First-principles data

formula, system, theory, remark, result
clean cubic TaN(100) in a distorted geometry, "surface Ta atom (bonded to H and 5 N; 0.5 Å below the adsorbate-free surface's top heavy atom) beside reacted EtCOOH (split into C3H5O2 (on Ta) and H (on Ta)), surface coverage 0.65 nm⁻²", r2SCAN ΔSCF on r2SCAN+rVV10 geometries, "its lab check passed, but had no case like this; the thin slab distorts; the surface is metastable, as it has a lower form; the slab is probably too thin, so it may be 0.4 eV off; other products may be lower", Ta 4f7/2 binding energy shift relative to the substrate peak -0.18 eV; Ta 4f7/2 initial-state shift vs. the substrate line -0.33 eV; screening component of the substrate-referenced tantalum 4f7/2 binding-energy shift 0.15 eV
"hydroxylated α-cristobalite SiO2(101) (single silanols, 4.9 OH/nm²)", "Ta atom (in CH3Cl3Ta; bonded to C and 3 Cl, and to 2 O of the surface) of the adsorbed product of the step O-TaCl4* + AlMe3 → O-TaMeCl3* + AlMe2Cl (earlier: TaCl5 binds at O-H and loses Cl as HCl), surface coverage 0.61 nm⁻²", PBEsol ΔSCF on r2SCAN+rVV10 geometries, not checked against measurements; the product may have lower forms; less sure for a transition metal in a compound, Ta 4f7/2 core-level shift with respect to Ta bound to 5 Cl atoms in gaseous TaCl5 -1.03 eV
bare Mo(110), "Ta atom (bonded to 5 Cl, and to 2 Mo of the surface) of intact adsorbed TaCl5, coverage 0.89 per nm²", PBEsol ΔSCF on r2SCAN+rVV10 geometries, "not checked against measurements; at best metastable, as a reacted form is lower; less sure for a transition metal in a compound", shift in Ta 4f7/2 core ionisation energy (binding energy plus adsorbate-free surface work function) relative to tantalum attached to 5 Cl in TaCl5 gas -5.04 eV
clean (100) surface of silicon with p(2×2) ordering of buckled dimers, "Ta atom (in C8H24N4Ta; bonded to 4 N, and to Si of the surface) of reacted Ta(NMe2)5 (split into C6H18N3Ta (on Si) and 2 × C2H6N (on Si)), surface coverage 0.85 nm⁻²", r2SCAN ΔSCF on r2SCAN+rVV10 geometries, "not checked against measurements; other products may be lower; less sure, as electrons probably drifted into a level that the hole pulls down; less sure for a transition metal in a compound", core-level Ta 4f7/2 binding-energy shift (relative to Ta bonded to 5 N in gaseous Ta(NMe2)5) 0.80 eV; final-state (screening) part of the Ta 4f7/2 shift (relative to Ta bonded to 5 N in gaseous Ta(NMe2)5) -1.77 eV
"(2×2)-O/Ru(0001) (0.25 ML, hcp hollow)", "Ta atom (bonded to 5 N) of intact adsorbed Ta(NMe2)5, surface coverage 0.99 nm⁻²", PBEsol ΔSCF on r2SCAN+rVV10 geometries, not checked against measurements; less sure for a transition metal in a compound, "core-level Ta 4f7/2 binding-energy shift (relative to Ta bonded to 5 N in gaseous Ta(NMe2)5, after adding the adsorbate-free surface's work function) 0.44 eV"